Crystal	Symmetry	System	Theory	Work function [eV]
Ba2O	P-3m1	(11-20) surface	r2SCAN+rVV10	2.51
tetragonal tungsten bronze Ba3Ta5O15 (110) surface	-	-	r2SCAN	1.79